Task: estimate the r²SCAN result for Nb3NiSi2 (niobium nickel silicide) (P21/m).
Answer: volume 15.0 Å³/atom